DFT results

compound & system & method & remark & result \\
\hline
reaction Co(iPr-amd)2(g) → Co(s) + 3/2 HiPr-amd(g) + 1/2 CH3CH(CH3)NCCH2(g) + 1/2 CH3CN(g) + 1/4 C2H4(g) & HiPr-amd: N,N'-diisopropylacetamidine, iPr-amd: N,N'-diisopropylacetamidinate & rev-vdW-DF2 & this method missed its lab check, putting depositions too far uphill & ZPE-uncorrected reaction energy (electronic energies only) 0.15 eV; Gibbs free energy change at 200 °C for gaseous reactants and products each at 1 bar -1.55 eV; Gibbs free energy change at 300 °C for gaseous reactants and products each at 1 bar -1.88 eV; Gibbs free energy change at 400 °C for gaseous reactants and products each at 1 bar -2.21 eV \\
HfO$_{2}$/SiO$_{2}$/strained-Si$_{0.75}$Ge$_{0.25}$(001) stack (Si in-plane lattice parameter) & Si atom (bonded to 1 O at 1.62 Å, 1 F at 1.64 Å and 2 Si at 2.34 to 2.38 Å; bonded to the added F; 0.4 Å into the Si0.75Ge0.25 from the Si0.75Ge0.25/SiO2 interface at the channel's upper face) at an O vacancy with added 2 F (charge 0; 0.2 Å into the Si0.75Ge0.25 from the Si0.75Ge0.25/SiO2 interface at the channel's upper face) in a stack & HSE06 ΔSCF & atoms' shifts narrowly missed their lab check; one small model of the interface; the alloy is an ordered stand-in; the frozen core made Si's shifts 12% too large in test molecules & ΔE$_{B}$(Si 2p) relative to the same atom in the defect-free system 0.46 eV \\
H_i near the Si$_{3}$N$_{4}$/GaN interface, both polar faces of GaN & 3.7 Å into the GaN from interface 1, the Ga face, (0001), of GaN against Si3N4, bonded to 1 N at charge +1, bonded to 2 Ga at charge -1, Fermi level at the VBM of GaN, against H2 molecules & HSE06 hybrid DFT & one site in one model; not checked against measurements & E$_{f}$ (q = +1) -0.77 eV \\
chlorine adatom on Si-terminated IrSi(011) (lattice axes b < a < c) bearing 5.1 preadsorbed F atoms per square nanometre & 1.57 nm² of surface per periodic cell & r2SCAN+rVV10//rev-vdW-DF2 & the same calculation in rev-vdW-DF2 missed its lab check on clean surfaces & adsorbate binding energy (negative = attractive) -2.86 eV; adsorption energy penalty vs. the clean surface (positive = weaker binding) 0.94 eV \\